3C-CSi in F-43m, bromine replacing carbon (BrC), N_defect = 1e20 cm^-3, charge state +1, free-carrier scattering omitted by r2SCAN + T-matrix and Boltzmann transport (remark: this method missed its lab check on dopants that give free carriers; the defect's scattering is probably a little low; may not be converged in the phonon mesh) → lattice thermal conductivity at 300 K (free paths limited by boundaries to 20 nm) 29.1 W/(m K), lattice thermal conductivity at 300 K (free paths limited by boundaries to 100 nm) 60.9 W/(m K), lattice thermal conductivity at 300 K (free paths limited by boundaries to 1000 nm) 94.5 W/(m K)
ZnInGaO4 in R3m, interstitial Li, ordered model, charge +1, no free-carrier scattering, 1e20 defects/cm³ by HSE06 (partly with r2SCAN force constants) + T-matrix and Boltzmann transport (remark: the same calculation in r2SCAN missed its lab check on dopants that give free carriers; the defect's scattering is probably a little low; the real, disordered material conducts heat much less well) → lattice thermal conductivity at 300 K (along c) 16.4 W/(m K)
wurtzite InN in P6_3mc, yttrium replacing indium (YIn), direction-averaged, at a neutral defect density of 1e20 cm^-3 by PBEsol (partly with r2SCAN force constants) + T-matrix and Boltzmann transport (remark: the same calculation in r2SCAN missed its lab check; the host's gap nearly or wholly closes in this functional) → lattice thermal conductivity at 300 K (free paths limited by boundaries to 20 nm) 11.3 W/(m K), lattice thermal conductivity at 300 K (free paths limited by boundaries to 100 nm) 28.5 W/(m K), lattice thermal conductivity at 300 K (free paths limited by boundaries to 1000 nm) 57.4 W/(m K)
alpha-Ga2O3 in R-3c, Ni on Ga's site, charge -1, 2 unpaired electrons, no free-carrier scattering, averaged over directions by r2SCAN + T-matrix and Boltzmann transport (remark: this method missed its lab check on dopants that give free carriers; the defect's scattering is probably a little low; leaves out scattering by the defect's spin or reorientation) → lattice thermal conductivity at 300 K (1e17 defects/cm³) 16.3 W/(m K), lattice thermal conductivity at 300 K (1e18 defects/cm³) 16.3 W/(m K), lattice thermal conductivity at 300 K (1e19 defects/cm³) 16.3 W/(m K), lattice thermal conductivity at 300 K (1e20 defects/cm³) 16.1 W/(m K), lattice thermal conductivity at 300 K (1e21 defects/cm³) 14.3 W/(m K)